Simulation summary

Formula	Space group	System	Functional	Remark	Result
Mo3Si	Pm-3n	O(i), another low site, O next to 1 Si and 3 Mo, 1.25 Å from the nearest ideal Si site	PBEsol on rescaled r²SCAN geometries	not checked against measurements	E − E_ref (no ZPE, ref. = most stable site in r2SCAN, with O adjacent to 1 Si + 3 Mo) 0.15 eV
Cu	Fm-3m	F(i), another low site, F next to 4 Cu, 1.55 Å from the nearest ideal Cu site	RPBE on rescaled r²SCAN geometries	not checked against measurements	energy above the r2SCAN ground-state configuration (F coordinated by 6 Cu, ZPE not included) -0.02 eV
Pd	Fm-3m	interstitial N, another low site, N next to 6 Pd, 1.96 Å from the nearest ideal Pd site	r²SCAN+rVV10 on rescaled r²SCAN geometries	not checked against measurements; run without spin, though r2SCAN would give the crystal moments	energy above the r2SCAN ground-state configuration (N coordinated by 4 Pd, ZPE not included) -0.02 eV